Computed values

Pt2(CO)2Cl4 as a crystalline solid, molecular crystal, space group P42/m, 2 formula units per primitive cell; PBE0-D4//rev-vdW-DF2 (remark: the same calculation in rev-vdW-DF2 missed its lab check on differences between like compounds; melting and decomposition are ignored; this method overstates metal-organics' vapor pressures, on average over tenfold); log10 of the -25 °C saturation vapor pressure in Pa -0.9; log10 of the 25 °C saturation vapor pressure in Pa 2.0; log10 of the 75 °C saturation vapor pressure in Pa 4.0; sublimation temperature at 1 Torr vapor pressure 301 K
intermediate complex in the ligand exchange Rh(CH2CHCH2)(CO)2 + GeH4 → RhH(CO)2 + GeH3CH2CHCH2 in the gas phase, singlet, whose only reacting bonds are the old Rh-C and the new Rh-H; ωB97M-V//ωB97X-D3(BJ) (remark: not checked against measurements); ΔH_298 with respect to the isolated reactants -21.7 kJ/mol
polar orthorhombic (Pca21) ZrO2 with Ga on 6.25% of the cation sites and compensating vacancies on 1.56% of the O sites, clamped to the polar phase's (001) plane at -3% biaxial strain, in its own lowest orientation, one quasi-random Zr30Ga2O63 cell; DFT (LDA) (remark: not checked against measurements); shortest pseudocubic lattice parameter 4.857 Å; pseudocubic lattice parameter bpc, with apc ≤ bpc ≤ cpc 5.041 Å; long-axis lattice parameter of the pseudocubic cell 5.263 Å
AlN(0001), with OH on three in four of the top Al atoms and H2O on the rest, recoil ejection of H from the surface, kick along the outward normal to the H atom, which has 1 H-O bond to the surface and is outermost, 1.00 nm² cell at 0 K, one trajectory after a recoil of 6.205 eV; r2SCAN molecular dynamics; increase in potential energy at t = 1.64 fs 1.79 eV; increase in potential energy at t = 3.81 fs 4.11 eV; increase in potential energy at t = 8.42 fs 5.23 eV; increase in potential energy at t = 15.3 fs 5.38 eV; increase in potential energy at t = 21.46 fs 5.43 eV; increase in potential energy at t = 28.45 fs 5.43 eV
F(ads) on the Si-terminated (110) face of Mo3Si, the most weakly bound atom of an adsorbed layer of 10.3 F atoms/nm² (7 per cell), with the others left on the surface, most stable site; rev-vdW-DF2 (remark: metastable, as a structure with another adatom moved lies lower); max. host atom displacement (combined effect of all F in the cell) 0.38 Å; energy cost of the host-lattice distortion caused by all F atoms in the cell together 1.52 eV
OH on CO/Mo(110) at a precoverage of 7.1 CO/nm², 1.12 nm² cell; optB88-vdW//rev-vdW-DF2 (remark: the same calculation in rev-vdW-DF2 missed its lab check on clean surfaces); formation energy ΔEf with respect to gaseous H2O and H2 -1.54 eV; adsorption energy difference from the bare surface (positive if weaker) -0.08 eV
4H-SiC [P63mc], Cl on C's site next to Sc on Si's site, 4H polytype, charge +1, spin 1/2, on the quasi-cubic site of C and the quasi-cubic site of Si, about Cs symmetry, nucleus: Si with 4 C at 1.88 to 1.90 Å, 3.31 Å from the atom with the most spin; DFT-HSE06 (remark: the isotropic part lacks core polarization); ²⁹Si HFC Axx (principal value of smallest magnitude) -80.0 MHz; ²⁹Si A-tensor principal component of second-largest magnitude -80.2 MHz; largest-magnitude principal component of A(²⁹Si) -86.5 MHz
α-cristobalite SiO2(101) with 4.9 single silanols per nm², N atom (in H3N2Ni; bonded to H, N and Ni; accepting an H bond from O) of the adsorbed product of the step O-Ni(acac)* + N2H4 → O-Ni(NHNH2)* + Hacac (earlier: Ni(acac)2 binds at O-H and loses acac as Hacac), coverage 0.61 per nm²; r2SCAN ΔSCF on r2SCAN+rVV10 geometries (remark: its lab check passed, but had no case like this; the product may have lower forms); N 1s core-level binding energy (CLBE, from the surface's pre-adsorption vacuum level, aligned to one measured peak) 405.82 eV
monoclinic HfO2(-111) hydroxylated to 2.3 bridged and 2.3 terminal OH groups/nm², C atom (in C8H10O2Ru; bonded to 3 H and C; one of 2 alike) of the adsorbed product of the step Ru(dmbd)(CO)3 → Ru(dmbd)(CO)2* + CO (dmbd = 2,3-dimethylbutadiene), coverage 0.76 per nm²; r2SCAN ΔSCF on r2SCAN+rVV10 geometries (remark: not checked against measurements; the product may have lower forms); core-level C 1s binding-energy shift (relative to C bonded to 3 H and C in gaseous Ru(dmbd)(CO)3) -1.15 eV; initial-state part of the C 1s shift (relative to C bonded to 3 H and C in gaseous Ru(dmbd)(CO)3) -0.13 eV; final-state (screening) part of the C 1s shift (relative to C bonded to 3 H and C in gaseous Ru(dmbd)(CO)3) -1.02 eV
pristine RuAl (110) facet, C atom (bonded to 2 H and C, and to Ru of the surface) of intact adsorbed (2,4-dimethylpentadienyl)(ethylcyclopentadienyl)ruthenium, coverage 1.00 per nm²; r2SCAN ΔSCF on r2SCAN+rVV10 geometries (remark: its lab check passed, but had no case like this; partly dissociated, with a bond stretched by over 18%); C 1s BE (vs. EF, one-point calibration to experiment) 283.88 eV
ZrCl4 adsorbed on fluorinated α-Al2O3(0001), with 5.1 terminal F and 5.1 bridging F per nm², coverage 0.73 per nm², intact; r2SCAN+rVV10 (remark: not checked against measurements); binding energy to the surface (negative if bound) -1.16 eV
clean c-TaN(100) with a distorted structure, Cl atom (bonded to Mo, and to Ta of the surface; Cl-Mo 2.56 Å, Cl-surface Ta 2.46 Å; one of 2 alike) of intact adsorbed MoOCl4, coverage 0.65 per nm²; r2SCAN on r2SCAN+rVV10 geometries (remark: the thin slab distorts; the surface is metastable, as it has a lower form; partly dissociated, with a bond stretched by over 18%; at best metastable, as a reacted form is lower); ground-state QTAIM charge of Cl -0.62 e; Bader charge on core-ionised Cl, counting the hole's positive charge -0.02 e; screening electrons gained by the adsorbate with the core hole (Bader count, which overstates charge transfer) 0.61; spread of the Cl 2p3/2 initial-state shifts across like atoms (highest minus lowest) 0.16 eV